When substitutional gallium (Ga_In) with additional hydrogen near the a-HfO2/a-In2O3 heterointerface (z = 3.1 Å into amorphous In2O3, with z = 0 at interface 1) is calculated with TASK (remark: one site in one model; shallow levels aren't counted), the equilibrium charge state for EF = E_VBM of a-In2O3 is 3 e and the defect charge state with the Fermi level at the conduction band edge of amorphous In2O3 is 1 e.
When the gas-phase dissociation iPr-fmd⁺ (rearranged) → (CH3)2CHNCHN + iPr⁺ (parent molecule: the neutral radical of the N,N'-diisopropylformamidinato ligand) is calculated with ωB97M-V//ωB97X-D3(BJ) (remark: not checked against measurements), the 0 K dissociation energy is 4.87 eV.
We ran CCSD(T)//ωB97X-D3(BJ) on the gas-phase dissociative electron attachment e⁻ + AlEtCl → AlCl + C2H5⁻ (remark: not checked against measurements) and found that its thermochemical onset at 0 K is 1.43 eV.
We ran r2SCAN-D4//ωB97X-D3(BJ) on the reactant complex of the gas-phase reaction MoCp2 + HOSiH2OSiH2OH → MoH(OSiH2OSiH2OH)Cp2 (triplet; second reactant: a molecular model of a pair of neighbouring silanols; surface modeled: silica) (remark: not checked against measurements) and found that its enthalpy relative to the separated reactants at 298 K is -49.4 kJ/mol.